Compound & Space group & Case & Functional & Remark & Quadrupole coupling eQVzz/h of ¹¹⁵In [MHz] & Net spin on the atom (in its Voronoi cell) [electrons] \\
\hline
bixbyite indium sesquioxide & - & N$_{\mathrm{O}}$ defect, charge +2, spin 1/2, about C1 symmetry, nucleus: In with 5 O at 2.09 to 2.21 Å and 1 N at 2.32 Å, 2.32 Å from the atom with the most spin & r2SCAN on HSE06 geometries & - & 261 & 0.011 \\
IGZO (InGaZnO$_4$) & P2/m, No. 10 & W$_{\mathrm{In}}$–Mg$_{\mathrm{Zn}}$ center, Ga and Zn ordered in rows, charge +1, spin 1, on the In site with 6 O at a mean 2.19 Å, about C1 symmetry, nucleus: In with 6 O at 2.15 to 2.23 Å, 3.32 Å from the atom with the most spin & DD-PBE0 on HSE06 geometries & sensitive to the k-mesh & 150 & 0.018 \\